At the r2SCAN shifted to the HSE06 gap level, Ho3(SeO3)4F (P63mc, No. 186) shows a refractive index at 589 nm (across c) of 1.81 and a refractive index at 589 nm (along c) of 1.80.

According to r2SCAN+rVV10 shifted to the HSE06 gap, CsPmIn2Br6 (R3, No. 146) has a refractive index at 589 nm (across c) of 2.08 and a refractive index at 589 nm (along c) of 2.04.

According to r2SCAN+rVV10 shifted to the HSE06 gap, Pb3GaCl7 (C2/m) has a refractive index at 589 nm (at 10° from c) of 2.13, a refractive index at 589 nm (nearly perpendicular to the bc plane) of 2.18 and a refractive index at 589 nm (along b) of 2.22.

At the r2SCAN shifted to the HSE06 gap level, SrTbCuSe3 (Cmcm, No. 63) shows a refractive index at 589 nm (along a) of 2.82, a refractive index at 589 nm (along b) of 2.72 and a refractive index at 589 nm (along c) of 2.80.

At the r2SCAN+U+rVV10 shifted to the HSE06 gap level, FeZrBr6 (C2/c, No. 15) shows a refractive index at 589 nm (at 16° from c) of 2.17, a refractive index at 589 nm (at 16° from a) of 2.23 and a refractive index at 589 nm (along b) of 2.23.

At the r2SCAN shifted to the HSE06 gap level, KAgMgF4 (I4mm, No. 107) shows a refractive index at 589 nm (across c) of 1.52 and a refractive index at 589 nm (along c) of 1.51.

At the r2SCAN+U+rVV10 shifted to the HSE06 gap level, TlCoScCl6 (C2, No. 5) shows a refractive index at 589 nm (at 4° from a) of 1.89, a refractive index at 589 nm (along b) of 1.90 and a refractive index at 589 nm (nearly perpendicular to the ab plane) of 1.91.

At the r2SCAN+U+rVV10 shifted to the HSE06 gap level, PbCrSn2Cl8 (P-1) shows a refractive index at 589 nm (at 28° from a) of 2.01, a refractive index at 589 nm (at 39° from b) of 2.06 and a refractive index at 589 nm (at 35° from c) of 2.10.

At the r2SCAN+rVV10 shifted to the HSE06 gap level, C17H16O3 (P21) shows a refractive index at 589 nm (nearly perpendicular to the bc plane) of 1.67, a refractive index at 589 nm (along b) of 1.92 and a refractive index at 589 nm (at 6° from c) of 2.36.

According to r2SCAN shifted to the HSE06 gap, ZrO(SO4) (Pnma) has a refractive index at 589 nm (along a) of 1.65, a refractive index at 589 nm (along b) of 1.73 and a refractive index at 589 nm (along c) of 1.68.

At the r2SCAN shifted to the HSE06 gap level, copper uranate (P21/c, No. 14) shows a refractive index at 589 nm (at 3° from c) of 2.19, a refractive index at 589 nm (at 4° from b) of 2.30 and a refractive index at 589 nm (nearly perpendicular to the bc plane) of 2.43.

At the r2SCAN+rVV10 shifted to the HSE06 gap level, NbSeI3 (C2/c) shows a refractive index at 589 nm (along b) of 2.92, a refractive index at 589 nm (along c) of 3.47 and a refractive index at 589 nm (perpendicular to the bc plane) of 3.94.

According to r2SCAN+rVV10 shifted to the HSE06 gap, AgZnGaTe3 (Cm, No. 8) has a refractive index at 589 nm (along b) of 3.01, a refractive index at 589 nm (at 54° from a) of 3.44 and a refractive index at 589 nm (at 29° from c) of 3.52.

According to r2SCAN shifted to the HSE06 gap, Sr2MnZrS5 (Cmc21) has a refractive index at 589 nm (along a) of 2.78, a refractive index at 589 nm (along b) of 2.79 and a refractive index at 589 nm (along c) of 2.59.

At the r2SCAN+rVV10 shifted to the HSE06 gap level, C12H22N6O10 (P-1, No. 2) shows a refractive index at 589 nm (at 22° from b) of 1.54, a refractive index at 589 nm (at 34° from a) of 1.68 and a refractive index at 589 nm (at 21° from c) of 1.78.

At the r2SCAN shifted to the HSE06 gap + spin-orbit coupling level, Cs2PuO5 (P4/mmm, No. 123) shows a refractive index at 589 nm (across c) of 2.00 and a refractive index at 589 nm (along c) of 2.32.